Calculated properties

Compound, System, Method, Remark, "ΔΔE_B(O 1s − In 3d), atom-averaged, relative to crystalline In2O3, highest of 8 quenched samples [eV]", Spread (1 SD) of the change in the mean O 1s − In 3d core-level binding energy separation among 8 quenched structures [eV], Ensemble-mean change over 8 quenched samples in the average O 1s minus Zn 2p binding-energy separation relative to crystalline ZnO [eV], Lowest value over 8 quenched samples of the change in the mean O 1s less Zn 2p binding-energy difference relative to crystalline ZnO [eV], "ΔΔE_B(O 1s − Zn 2p), atom-averaged, relative to crystalline ZnO, highest of 8 quenched samples [eV]", Spread (1 SD) of the change in the mean O 1s − Zn 2p core-level binding energy separation among 8 quenched structures [eV]
amorphous In-Ga-Zn-O (In:Ga:Zn = 2:3:1), pristine, LAK ΔSCF on r2SCAN geometries, such values missed their lab check; a learned potential made the glass, 0.30, 0.09, -0.26, -0.47, -0.10, 0.13